DFT results

| Formula | Space group | Case | expt. | Method | Remark | Result |
|---|---|---|---|---|---|---|
| ordered MoS0.25Se1.75 | Pm | (001) in-plane biaxial strain of +3% | - | GFN1-xTB (tight binding) | doubtful: it relaxed to a cell whose proportions differ from the given one's by over 8% | hole mass (harmonic mean over directions) 1.277 m_e; energy relative to the unstrained cell 16.95 meV/atom; mean in-plane stress, positive in tension 4.319 GPa |
| CsMgF3 | Pm-3m | - | - | PBE+D3(BJ) | - | volume 15.1 Å³/atom |
| wurtzite CdS | P6_3mc | - | band gap 2.41 eV | DFT (LDA) | - | computed smallest direct gap 0.929 eV |
| ordered Zr0.5Ti0.5O2 | P2/c | (001) in-plane biaxial strain of +2.4% | - | PET-OMat-S (machine-learned potential) | - | volume 13.4 Å³/atom |
| La2MnTi3O10 | I-4m2 | - | - | DFT-PBEsol | - | volume 12.3 Å³/atom |
| Ga2AlAs2Sb | Cm | - | - | DFT (LDA) | doubtful: the gap is so narrow that the bands may be inverted | mean electron effective mass 0.04 m_e |
| MgZr2N3Cl | P4/mmm | - | - | LDA (VWN) | doubtful | density of states within about 0.2 eV of the Fermi level 0.128 states/eV per atom |
| InBSb2 | R3m | at p = 1 GPa | - | DFT (r2SCAN) | - | lattice constant a 4.113 Å; lattice constant c 21.14 Å; density 5.937 g/cm³; mean distance to the nearest neighbour 2.431 Å; shortest distance from In to its first shell of neighbours 2.711 Å; longest distance from In to its first shell of neighbours 2.794 Å |